formula & case & theory & remark & result \\
\hline
a-InGaZnO (In:Ga:Zn = 1:3:2) with one O atom replaced by F & site: O, original bonds: O–Ga 1.86 Å, O–Ga 1.89 Å, O–In 2.19 Å & HSE06 (relaxed in HSE06) & a learned potential made the glass; not checked against measurements; one site in one model & reaction energy of filling the O vacancy (negative if favourable) (from ½F2, charge 0 when empty and +1 when filled, Fermi level at the conduction band minimum) -4.21 eV; reaction energy of filling the O vacancy (negative if favourable) (from ½F2, charge +2 when empty and +1 when filled, Fermi level at the conduction band minimum) -5.20 eV \\
Cl on O's site in amorphous InGaZnO4 (cooled at 270 K/ps) & at an O site originally bonded to Zn at 1.87 Å, Zn at 1.98 Å, In at 2.08 Å, In at 2.22 Å & HSE06 (relaxed in HSE06) & a learned potential made the glass; not checked against measurements; one site in one model; includes a lasting rearrangement of the glass & reaction energy of filling the O vacancy (negative if favourable) (from ½Cl2, charge 0 when empty and +1 when filled, Fermi level at the conduction band minimum) -2.00 eV; reaction energy of filling the O vacancy (negative if favourable) (from ½Cl2, charge +2 when empty and +1 when filled, Fermi level at the conduction band minimum) -2.75 eV \\
N on O's site in amorphous In-Ga oxide (In:Ga = 1:2) & at an O site originally bonded to Ga at 1.81 Å, Ga at 1.86 Å, In at 2.06 Å & DD-PBE0 & a learned potential made the glass; not checked against measurements, and a related check on crystals missed; one site in one model & reaction energy of filling the O vacancy (negative if favourable) (from ½N2, charge 0 when empty and -1 when filled, Fermi level at the conduction band minimum) 0.02 eV; reaction energy of filling the O vacancy (negative if favourable) (from ½N2, charge +2 when empty and -1 when filled, Fermi level at the conduction band minimum) -1.92 eV \\
F dopant at the O site of amorphous Ga-Zn-O with cation ratio Ga:Zn = 1:2 & site: O, original bonds: O–Ga 1.83 Å, O–Ga 1.85 Å, O–Zn 1.99 Å & DFT-HSE06 & a learned potential made the glass; not checked against measurements; one site in one model & reaction energy of filling the O vacancy (negative if favourable) (from ½F2, charge 0 when empty and +1 when filled, Fermi level at the conduction band minimum) -3.82 eV; reaction energy of filling the O vacancy (negative if favourable) (from ½F2, charge +2 when empty and +1 when filled, Fermi level at the conduction band minimum) -5.41 eV \\
N on O's site in amorphous In-Ga oxide (In:Ga = 1:1) & at an O site originally bonded to Ga at 1.98 Å, Ga at 2.04 Å, In at 2.16 Å, In at 2.54 Å & HISS & a learned potential made the glass; not checked against measurements, and a related check on crystals missed; one site in one model & reaction energy of filling the O vacancy (negative if favourable) (from ½N2, charge 0 when empty and -1 when filled, Fermi level at the conduction band minimum) -1.45 eV; reaction energy of filling the O vacancy (negative if favourable) (from ½N2, charge +2 when empty and -1 when filled, Fermi level at the conduction band minimum) -2.03 eV \\
N on O's site in amorphous In2O3 & at an O site originally bonded to In at 2.15 Å, In at 2.17 Å, In at 2.20 Å, In at 2.33 Å & HSE06 (relaxed in HSE06) & a learned potential made the glass; not checked against measurements, and a related check on crystals missed; one site in one model & reaction energy of filling the O vacancy (negative if favourable) (from ½N2, charge 0 when empty and -1 when filled, Fermi level at the conduction band minimum) 0.90 eV \\
F on O's site in amorphous In-Ga-Zn oxide (In:Ga:Zn = 5:1:3) & at an O site originally bonded to Zn at 1.91 Å, Zn at 1.98 Å, In at 2.29 Å, In at 2.50 Å & HISS & a learned potential made the glass; not checked against measurements; one site in one model; includes a lasting rearrangement of the glass & reaction energy of filling the O vacancy (negative if favourable) (from ½F2, charge 0 when empty and +1 when filled, Fermi level at the conduction band minimum) -5.77 eV; reaction energy of filling the O vacancy (negative if favourable) (from ½F2, charge +2 when empty and +1 when filled, Fermi level at the conduction band minimum) -5.04 eV \\
a-InGaZnO (In:Ga:Zn = 2:1:1) with one O atom replaced by F & O site, original bond lengths 1.84 Å (Ga), 1.86 Å (Zn), 2.14 Å (In) & DFT-HSE06 & a learned potential made the glass; not checked against measurements; one site in one model; includes a lasting rearrangement of the glass & reaction energy of filling the O vacancy (negative if favourable) (from ½F2, charge 0 when empty and +1 when filled, Fermi level at the conduction band minimum) -4.71 eV; reaction energy of filling the O vacancy (negative if favourable) (from ½F2, charge +2 when empty and +1 when filled, Fermi level at the conduction band minimum) -4.21 eV \\
N dopant at the O site of amorphous In-Zn-O with cation ratio In:Zn = 1:2 & at an O site originally bonded to Zn at 1.93 Å, Zn at 2.07 Å, Zn at 2.07 Å, Zn at 2.15 Å, Zn at 2.16 Å & DFT-HSE06 & a learned potential made the glass; not checked against measurements, and a related check on crystals missed; one site in one model & reaction energy of filling the O vacancy (negative if favourable) (from ½N2, charge 0 when empty and -1 when filled, Fermi level at the conduction band minimum) 0.34 eV; reaction energy of filling the O vacancy (negative if favourable) (from ½N2, charge +2 when empty and -1 when filled, Fermi level at the conduction band minimum) 1.77 eV \\
F dopant at the O site of amorphous In-Zn-O with cation ratio In:Zn = 2:1 & in place of an O atom that was bonded to two Zn (2.07, 2.10 Å) and two In (2.17, 2.32 Å) & DD-PBE0 & a learned potential made the glass; not checked against measurements; one site in one model & reaction energy of filling the O vacancy (negative if favourable) (from ½F2, charge +2 when empty and +1 when filled, Fermi level at the conduction band minimum) -4.21 eV \\
Cl dopant at the O site of amorphous In-Zn-O with cation ratio In:Zn = 1:1 & average over sites & DD-PBE0 & a learned potential made the glass; not checked against measurements; the sites that gave a value needn't be typical & reaction energy of filling the O vacancy (negative if favourable) (from ½Cl2, charge 0 when empty and +1 when filled, Fermi level at the conduction band minimum) -1.78 eV; reaction energy of filling the O vacancy (negative if favourable) (from ½Cl2, charge +2 when empty and +1 when filled, Fermi level at the conduction band minimum) -1.97 eV \\
Cl dopant at the O site of amorphous Ga-Zn-O with cation ratio Ga:Zn = 2:1 & site: O, original bonds: O–Ga 1.82 Å, O–Ga 1.84 Å, O–Zn 1.95 Å & HSE06 (relaxed in HSE06) & a learned potential made the glass; not checked against measurements; one site in one model; includes a lasting rearrangement of the glass & reaction energy of filling the O vacancy (negative if favourable) (from ½Cl2, charge 0 when empty and +1 when filled, Fermi level at the conduction band minimum) -0.74 eV; reaction energy of filling the O vacancy (negative if favourable) (from ½Cl2, charge +2 when empty and +1 when filled, Fermi level at the conduction band minimum) -1.94 eV \\
F on O's site in amorphous In-Ga-Zn oxide (In:Ga:Zn = 2:3:1) & at an O site originally bonded to Ga at 1.87 Å, In at 2.12 Å, In at 2.14 Å & HISS & a learned potential made the glass; not checked against measurements; one site in one model & reaction energy of filling the O vacancy (negative if favourable) (from ½F2, charge 0 when empty and +1 when filled, Fermi level at the conduction band minimum) -4.43 eV; reaction energy of filling the O vacancy (negative if favourable) (from ½F2, charge +2 when empty and +1 when filled, Fermi level at the conduction band minimum) -5.07 eV \\
a-InGaZnO (In:Ga:Zn = 1:2:1) with one O atom replaced by F & at the oxygen position bound to zinc at 1.93, 1.94 and 2.01 Å and to gallium at 2.02 Å before defect formation & DD-PBE0 & a learned potential made the glass; not checked against measurements; one site in one model & reaction energy of filling the O vacancy (negative if favourable) (from ½F2, charge 0 when empty and +1 when filled, Fermi level at the conduction band minimum) -4.32 eV; reaction energy of filling the O vacancy (negative if favourable) (from ½F2, charge +2 when empty and +1 when filled, Fermi level at the conduction band minimum) -4.91 eV \\
F on O's site in amorphous In-Zn oxide (In:Zn = 1:3) & at an O site originally bonded to In at 2.08 Å, In at 2.11 Å, Zn at 2.15 Å, In at 2.35 Å & HSE06 (relaxed in HSE06) & a learned potential made the glass; not checked against measurements; one site in one model & reaction energy of filling the O vacancy (negative if favourable) (from ½F2, charge 0 when empty and +1 when filled, Fermi level at the conduction band minimum) -3.96 eV; reaction energy of filling the O vacancy (negative if favourable) (from ½F2, charge +2 when empty and +1 when filled, Fermi level at the conduction band minimum) -3.47 eV \\
a-InGaZnO (In:Ga:Zn = 3:1:2) with one O atom replaced by F & original local environment of the O site: 1 Ga at 1.85 Å, 2 Zn at 2.02 and 2.05 Å, 1 In at 2.11 Å & HISS & a learned potential made the glass; not checked against measurements; one site in one model & reaction energy of filling the O vacancy (negative if favourable) (from ½F2, charge 0 when empty and +1 when filled, Fermi level at the conduction band minimum) -3.98 eV; reaction energy of filling the O vacancy (negative if favourable) (from ½F2, charge +2 when empty and +1 when filled, Fermi level at the conduction band minimum) -3.86 eV \\
N on O's site in amorphous In-Ga oxide (In:Ga = 3:1) & at an O site originally bonded to Ga at 1.84 Å, Ga at 1.88 Å, In at 2.18 Å & DFT-HSE06 & a learned potential made the glass; not checked against measurements, and a related check on crystals missed; one site in one model & reaction energy of filling the O vacancy (negative if favourable) (from ½N2, charge 0 when empty and -1 when filled, Fermi level at the conduction band minimum) 0.20 eV; reaction energy of filling the O vacancy (negative if favourable) (from ½N2, charge +2 when empty and -1 when filled, Fermi level at the conduction band minimum) 0.43 eV \\
a-InGaZnO (In:Ga:Zn = 3:1:1) with one O atom replaced by N & site: O, original bonds: O–Ga 1.85 Å, O–Ga 1.95 Å, O–In 2.16 Å & HISS & a learned potential made the glass; not checked against measurements, and a related check on crystals missed; one site in one model & reaction energy of filling the O vacancy (negative if favourable) (from ½N2, charge 0 when empty and -1 when filled, Fermi level at the conduction band minimum) 0.35 eV; reaction energy of filling the O vacancy (negative if favourable) (from ½N2, charge +2 when empty and -1 when filled, Fermi level at the conduction band minimum) 2.40 eV \\
a-InGaZnO (In:Ga:Zn = 1:1:2) with one O atom replaced by F & O site, defect-free cell: d(O–Zn) = 1.98, 2.13 Å, d(O–In) = 2.11, 2.21 Å & DFT-r2SCAN & a learned potential made the glass; not checked against measurements; one site in one model & reaction energy of filling the O vacancy (negative if favourable) (from ½F2, charge 0 when empty and +1 when filled, Fermi level at the conduction band minimum) -4.52 eV; reaction energy of filling the O vacancy (negative if favourable) (from ½F2, charge +2 when empty and +1 when filled, Fermi level at the conduction band minimum) -4.83 eV \\
Cl on O's site in amorphous In-Ga-Zn oxide (In:Ga:Zn = 4:1:1) & at an O site originally bonded to Zn at 2.02 Å, In at 2.16 Å, In at 2.16 Å, In at 2.39 Å & DD-PBE0 & a learned potential made the glass; not checked against measurements; one site in one model & reaction energy of filling the O vacancy (negative if favourable) (from ½Cl2, charge 0 when empty and +1 when filled, Fermi level at the conduction band minimum) -2.13 eV; reaction energy of filling the O vacancy (negative if favourable) (from ½Cl2, charge +2 when empty and +1 when filled, Fermi level at the conduction band minimum) -2.28 eV \\
F dopant at the O site of amorphous Ga-Zn-O with cation ratio Ga:Zn = 5:1 & O site, first coordination shell in the undefected structure: 3 Ga at 1.85, 1.85, 1.89 Å & HISS & a learned potential made the glass; not checked against measurements; one site in one model; a lower form of another sort isn't counted & reaction energy of filling the O vacancy (negative if favourable) (from ½F2, charge 0 when empty and +1 when filled, Fermi level at the conduction band minimum) -2.91 eV; reaction energy of filling the O vacancy (negative if favourable) (from ½F2, charge +2 when empty and +1 when filled, Fermi level at the conduction band minimum) -3.81 eV \\
F dopant at the O site of amorphous In-Zn-O with cation ratio In:Zn = 1:5 & at an O site with original Zn–O bond lengths of 1.95, 1.96, 1.96 and 2.01 Å & HISS & a learned potential made the glass; not checked against measurements; one site in one model & reaction energy of filling the O vacancy (negative if favourable) (from ½F2, charge 0 when empty and +1 when filled, Fermi level at the conduction band minimum) -4.67 eV; reaction energy of filling the O vacancy (negative if favourable) (from ½F2, charge +2 when empty and +1 when filled, Fermi level at the conduction band minimum) -4.45 eV \\
Cl on O's site in amorphous In-Ga-Zn oxide (In:Ga:Zn = 10:1:1) & at an O site originally bonded to Zn at 1.97 Å, In at 2.13 Å, Ga at 2.15 Å, In at 2.21 Å & DFT-HSE06 & a learned potential made the glass; not checked against measurements; one site in one model & reaction energy of filling the O vacancy (negative if favourable) (from ½Cl2, charge +2 when empty and +1 when filled, Fermi level at the conduction band minimum) -1.35 eV \\
a-InGaZnO (In:Ga:Zn = 4:2:3) with one O atom replaced by Cl & O site, first coordination shell in the undefected structure: 3 In at 2.05, 2.10, 2.11 Å & HSE06 (relaxed in HSE06) & a learned potential made the glass; not checked against measurements; one site in one model & reaction energy of filling the O vacancy (negative if favourable) (from ½Cl2, charge 0 when empty and +1 when filled, Fermi level at the conduction band minimum) -1.30 eV; reaction energy of filling the O vacancy (negative if favourable) (from ½Cl2, charge +2 when empty and +1 when filled, Fermi level at the conduction band minimum) -1.81 eV \\